First-principles data

CsCl-type MnZn, j: 0.5, double counting: fixed, bands: r2scan, kelvin: 600 / r2SCAN+DMFT at 600 K with J = 0.5 eV and a fixed double counting, paramagnetic, with an assumed rate for phonons / DMFT-calculated dc resistivity in the PM phase at 600 K 184 uOhm cm / paramagnetic DMFT Seebeck coefficient at 600 K -1 μV/K
triclinic copper(II) monofluorophosphate (P$\bar{1}$, #2) / r2SCAN+U+rVV10 / highest magnetic moment on any atom 0.77 μ_B / μ$_{0M}$ 0.00 T / min(E$_{non}$-FM) − E$_{FM}$ -4 meV per magnetic atom